Calculated properties

Q: What does PBEsol give for a Pt atom occupying a Pd lattice site (site 2 of 4) in HfPd9Zn2 (P4/mmm) (1 out of 36)?
A: The density of electronic states g(E) within roughly 0.4 eV on either side of the Fermi level is 0.802 states/eV per atom.